a Se vacancy near the interface of amorphous Al2O3 on monolayer WSe2, 1.6 Å into the monolayer WSe2 from interface 1; HSE06+D3(BJ) (remark: one site in one model; includes a wider rearrangement of the stack; this method missed its lab check); transition level above valence band of monolayer WSe2 (0/-1) 1.23 eV
N vacancy near the h-BN/monolayer WSe<sub>2</sub> interface, 1.9 Å into the h-BN from interface 1, at a site bonded to 3 B; HISS (remark: one site in one model; one charge is only metastable; includes a wider rearrangement of the stack; not converged with the cell's size; the same calculation in HSE06 missed its lab check); transition level above valence band of monolayer WSe2 (+1/0) 1.91 eV
O interstitial near the amorphous HfO<sub>2</sub>/monolayer WSe<sub>2</sub> interface, 6.8 Å into the amorphous HfO2 from interface 2, bonded to 3 Hf at charge 0, bonded to 3 Hf at charge -2; HSE06+D3(BJ) (remark: one site in one model; one charge is only metastable; the defect moves or rebonds away from this site; its depth differs with its charge; this method missed its lab check); transition level above valence band of monolayer WSe2 (0/-2) -0.80 eV; transition level below conduction band of monolayer WSe2 (0/-2) 2.55 eV; transition level above valence band of amorphous HfO2 (0/-2) 1.54 eV; transition level below conduction band of amorphous HfO2 (0/-2) 4.01 eV